1. geikielite (TiMgO₃), Ni-on-Mg substitution (Ni_Mg): hybrid DFT (HSE06) (remark: further charges may be stable) transition level above valence band (0/-1) 4.99 eV, transition level below conduction band (0/-1) 0.32 eV
2. C₈H₄₀N₄O₁₆P₄(010) surface [P2₁/c, No. 14], top layer H, then H, CH (out of CH₃), O (out of PO), H (out of H₂N), O, HN (out of H₂N), P (out of PO), 2 H (out of CH₃), CHO and O, from the bulk band edges: hybrid DFT (HSE06) ionization energy 7.36 eV
3. HgCu₂GeSe₂S₂ [C2, No. 5], vacant Cu site (Va_Cu): hybrid DFT (HSE06) transition level above valence band (0/-1) 0.02 eV, transition level below conduction band (0/-1) 0.74 eV
4. CuTi₂O₁₀P₂(001) surface [P2₁/c, No. 14], top layer Ti, then O, from the bulk band edges: hybrid DFT (HSE06) ionization energy 6.86 eV
5. Hf3TiSb2 [Immm], (101) surface, ending in half a plane of Hf over Sb: DFT (r2SCAN) tensile surface stress averaged over directions 2.2 N/m
6. C₄H₄BrN₂NaO₃ [C2/c, No. 15], vacant O site (Va_O), at (0.15, 0.12, 0.37), Wyckoff 8f, μi from equilibrium with the crystal's decomposition phases: r2SCAN+rVV10 with HSE06 band edges (remark: further charges may be stable) formation energy with Fermi level at valence band top (charge +1) 1.90 eV, formation energy with Fermi level at valence band top (charge 0) 2.23 eV
7. Sr₃TeS₂ [Immm, No. 71], vacant Te site (Va_Te): hybrid DFT (HSE06) (remark: further charges may be stable) transition level above valence band (+2/+1) 1.12 eV, transition level below conduction band (+2/+1) 1.52 eV, transition level above valence band (+1/0) 2.17 eV, transition level below conduction band (+1/0) 0.47 eV
8. rock-salt LiF, migration of the Li vacancy, 1- charge state: hybrid DFT (HSE06) migration barrier (one hop, over the shortest distance, 2.82 Å) 0.64 eV